1. As2 Sb1 Sc4 Se1 (P2/m, no. 10), +1.2% biaxial strain parallel to (001): mBEEF density of states N(E) averaged over approximately EF ± 0.2 eV 0.291 states/eV per atom